{"formula": "Mo4Te3S5", "sg": "Cm", "case": "-1.5% biaxial strain in the (100) plane", "xc": "GLLB-SC", "CBM effective mass [m0]": 0.54}
{"formula": "ordered In0.6Al0.4Sb", "sg": "C2", "case": "in the Ga3Al2Sb5 lattice", "xc": "TPSS", "CBM effective mass [m0]": 0.27}